Calculated properties

At the MACE-MPA-0 (machine-learned potential) level, Sr2BaH3O3Br3 (R3) shows an enthalpy of formation of -2.16 eV atom⁻¹.
At the DFT-PBEsol level, Ir2VNbO8 (Immm) shows an enthalpy of formation of -1.71 eV atom⁻¹.